Ir on the Ni site (Ir_Ni) in beta-NiAl (on 1 of 16 sublattice sites) was studied in LDA (VWN), where its N(E) within ~0.4 eV of EF equals 0.428 states/eV per atom.
monoclinic BaGaSnSb3 (P2_1/m) was studied in PBEsol, where its average volume per atom equals 31.6 Å3/atom.
Within HISS, the (10-10) surface of RbKNaSb (P-3m1) (9.7 Å film) is found to have a calculated band-gap energy of 0.47 eV.
Ge substituting for In in Cu17In2 (R-3m) (1 in 4) was studied in r2SCAN, where its ΔE_sub equals 1.17 eV.